Simulation summary

Q: What does r2SCAN+rVV10 give for the reaction H2 → H* + H* (dissociative adsorption) on clean α-quartz SiO2(0001) with its dangling bonds closed by Si-O-Si linkages (1.44 nm² surface cell) (remark: another bond may react more easily; may be largely strain)?
A: The zero-point correction to the reaction energy (from the separated reactants to the product) is 0.25 eV.

Q: What does r2SCAN+rVV10 give for the reaction Al-O + HCl → Al-Cl + H-O of one molecule with one Al-O bond in HfAl2O5 (amorphous) (representative scissile bond of 1.68 Å, attacked Al center 4-fold coordinated by O, departing O 2-fold by Al with a bond angle of 139°) (remark: a learned potential made the glass; other bonds change too; the molecule falls apart with no barrier; the attacked bond doesn't fully break)?
A: The zero-point correction to the reaction energy (from the free gas and the empty glass) is 0.17 eV.

Task: estimate the r2SCAN+rVV10 result for the ligand transfer F* + Hacac → acac* + HF, which hands acac to a top Li atom (originally bonded to 5 F) on LiF surface with (100) orientation (surface unit cell of 1.18 nm²) (remark: other bonds change too; the ligand ends on another atom).
Answer: zero-point correction to the reaction energy (from the separated reactants to the separated products) -0.11 eV

Q: What does r2SCAN+rVV10 give for the reaction Cu(acac)2 → Cu(acac)* + acac* (dissociative adsorption) on pristine Al(111) surface (surface cell area 1.10 nm²)?
A: The zero-point correction to the reaction energy (from the separated reactants to the product) is -0.03 eV.

Task: estimate the r2SCAN+rVV10 result for the reaction NH2* → NH* + H* (decomposition of an adsorbed fragment; the group's H moves to a surface Si atom that is bonded to its site) at the two atoms of one dimer (Si-NH2 and bare Si) on otherwise H-covered 2×1 surface of 3C-SiC(001) (surface cell area 1.52 nm²) (remark: other bonds change too; the reference surface relaxed to a lower form).
Answer: zero-point correction to the reaction energy -0.13 eV

Task: estimate the r2SCAN+rVV10 result for the reaction Si-O + HCl → Si-Cl + H-O of one molecule with one Si-O bond in Zn2SiO4 (amorphous) (single site picked for low TS energy, d(Si–O) = 1.65 Å, attacked Si coordination 4 O, leaving O coordination 1 Si + 3 Zn, angles to the bond at that O = 89°, 121°, 123°) (remark: a learned potential made the glass; other bonds change too; the molecule splits at another bond first; the attacked bond doesn't fully break).
Answer: zero-point correction to the reaction energy (from the free gas and the empty glass) 0.17 eV

Q: What does r2SCAN+rVV10 give for the etch step (*N)2SiF2 + HF(g) → (*N)SiF3 + *NH (HF breaking the Si-N back bond, with a neighbouring group of the surface as the proton's relay; once the site has reacted with 1 HF) on a-Si3N4 surface at coverages of 4.3 nm⁻² for NH2 and 4.3 nm⁻² for NH (Si site with initial bond lengths Si-F 1.59, 1.61 Å and Si-N 1.73, 1.75 Å, breaking the 1.73 Å bond, 1.16 nm² cell) (remark: its edge-sharing tetrahedra may be unusually reactive; one patch of a glass that a learned potential made; one site of one small amorphous model; the surface is metastable, as it has a lower form)?
A: The zero-point correction to the reaction energy (from the separated reactants to the product) is 0.13 eV.

Q: What does r2SCAN+rVV10 give for the reaction TiCl4 → TiCl3* + Cl* (dissociative adsorption) on bare β-Ga2O3(010) (1.37 nm² cell) (remark: other bonds change too)?
A: The zero-point correction to the reaction energy (from the separated reactants to the product) is 0.04 eV.

Task: estimate the r2SCAN+rVV10 result for the etch step ClF3(g) → Cl (on 3 Ta) + 3 F (each on 3 Ta) (ClF3 breaking its Cl-F bond) on clean tantalum-terminated θ-TaN(0001) surface (surface unit cell of 0.89 nm²) (remark: its electronic state is in doubt; the surface is metastable, as it has a lower form).
Answer: zero-point correction to the reaction energy (from the separated reactants to the product) 0.04 eV

Task: estimate the r2SCAN+rVV10 result for the etch step HBr(g) → Br (on 2 La) + H (on 1 OH) (HBr splitting its H-Br bond, starting over La and O) on hydroxylated hexagonal La2O3(0001), with 10.0 OH per nm² (1.20 nm² supercell) (remark: the surface has many forms, and lower ones may exist; the surface is metastable, as it has a lower form).
Answer: zero-point correction to the reaction energy (from the separated reactants to the product) 0.15 eV

Task: estimate the r2SCAN+rVV10 result for the reaction GeH3* → GeH2* + H* (decomposition of an adsorbed fragment; the group's H moves to a surface Ge atom that is two bonds from its site, and its Ge atom bonds to a surface Ge atom that is two bonds from its site) at the two atoms of one dimer (Ge-GeH3 and Ge-H) on otherwise clean Ge(001)-2×1 with in-plane strain ε∥ = −3.0% (surface cell area 2.41 nm²) (remark: a state with two lone dangling bonds may have a lower, spin-polarized form).
Answer: zero-point correction to the reaction energy -0.01 eV

Q: What does r2SCAN+rVV10 give for the etch step (*Si)GeF3 + F(g) → *Si• + GeF4(g) (F• breaking the last Ge-Si back bond, from the Ge side; once the site has reacted with 2 F2) on Si0.5Ge0.5(100)-(2×1), with one F on each dimer atom (at a site where one Ge atom starts bonded to F at 1.70, F at 1.75, F at 1.75, F at 2.28, Si at 2.37 Å, 1.22 nm² cell) (remark: one random arrangement of the alloy)?
A: The zero-point correction to the reaction energy (from the separated reactants to the separated products) is 0.03 eV.

Q: What does r2SCAN+rVV10 give for the ligand transfer F* + SiCl(CH3)3 → Cl* + SiF(CH3)3, which hands Cl to a top Ga atom (originally bonded to 5 F) on fivefold site on the (01-12) surface of GaF3 (surface unit cell of 2.01 nm²) (remark: the ligand ends on another atom)?
A: The zero-point correction to the reaction energy (from the separated reactants to the separated products) is 0.01 eV.

Q: What does r2SCAN+rVV10 give for the etch step (*As)2(*AsCl)GaCl → the surface without it + GaCl(g) (GaCl leaving; once the site has reacted with 1 Cl2) on clean GaAs(110) surface (1.35 nm² supercell)?
A: The zero-point correction to the reaction energy (to the separated products) is -0.06 eV.

Task: estimate the r2SCAN+rVV10 result for the etch step (*NH)(*O)SiF2 + HCl(g) → (*NH)SiClF2 + *OH (HCl breaking the Si-O back bond; once the site has reacted with 1 HF) on amorphous Si2N2O with 1.7 NH2, 3.4 OH and 3.4 NH per nm² (at the Si that starts bonded to F at 1.58, F at 1.60, O at 1.62 and N at 1.68 Å, whose 1.62 Å bond breaks, 1.18 nm² cell) (remark: its edge-sharing tetrahedra may be unusually reactive; one patch of a glass that a learned potential made; one site of one small amorphous model; the surface is metastable, as it has a lower form).
Answer: zero-point correction to the reaction energy (from the separated reactants to the product) 0.13 eV

Task: estimate the r2SCAN+rVV10 result for the reaction SiCl4 → SiCl3* + Cl* (dissociative adsorption) on pristine Co(0001) surface (surface cell area 0.84 nm²) (remark: other bonds change too).
Answer: zero-point correction to the reaction energy (from the separated reactants to the product) -0.02 eV